Simulation summary

DD-PBE0 on HSE06 geometries predicts that substitutional palladium in Si (charge -1, spin 1/2, about C1 symmetry, nucleus: Si with 4 Si at 2.34 to 2.36 Å, 3.85 Å from the atom with the most spin) (remark: not the lowest state that a search found; the ground state is unsure) has a net spin within the atom's Voronoi cell of 0.040 electrons.